Computed values

r²SCAN+rVV10 predicts that rhombohedral InTa2S4 (R-3m, no. 166) has a density of 7.15 g/cm³, an energy above competing phases of 17 meV/atom, a cohesive energy of 5.62 eV/atom and a states at Fermi level of 0.47 per eV per atom.